amorphous multicomponent oxide with In, Ga and Zn cations in a mole ratio of 3:2:1, O atom (bonded to 1 In, 1 Ga and 2 Zn; 3.36 Å from the defect) at an O vacancy (charge +2; the missing O was bonded to 2 In and 1 Ga; nearest metals Ga at 2.3 Å, In at 2.5 Å, In at 2.6 Å, Zn at 2.9 Å and In at 3.1 Å) by HSE06 on r2SCAN geometries (remark: such values missed their lab check; a learned potential made the glass) → C_Q(¹⁷O) -3.19 MHz
clean tantalum (110) surface, ordered monolayer of the amine C18H39N (R-NH2 → RNH2*, R = octadecyl), molecular coverage 4.35 nm⁻², 1 per periodic cell by r2SCAN+rVV10 on rev-vdW-DF2 geometries (remark: this kind of calculation missed its lab check; such changes were mostly too negative) → work function shift ΔΦ on coating -2.99 eV
a-Si₂N₂O whose surface holds 1.7 NH₂, 3.4 OH and 3.4 NH per nm², Cl atom (bonded to Zr; one of 4 alike) of intact adsorbed ZrCl4, at a coverage of 0.85/nm² by HSE06 ΔSCF on r2SCAN+rVV10 geometries (remark: not checked against measurements; one small patch, and a learned potential made the glass; the surface is metastable, as it has a lower form) → Cl 2p3/2 binding energy minus that of Cl bonded to Zr in gaseous ZrCl₄ -2.39 eV
gaseous FeI(CO)2, name: dicarbonyliodoiron by binary-encounter-Bethe (BEB) theory on G0W0 levels//ωB97X-D3(BJ) (remark: not checked against measurements) → total EI cross section (8 eV) 0.00107 Å², total EI cross section (10 eV) 0.650 Å², total EI cross section (12 eV) 1.98 Å², total EI cross section (15 eV) 3.82 Å², total EI cross section (20 eV) 6.54 Å², total EI cross section (30 eV) 10.8 Å²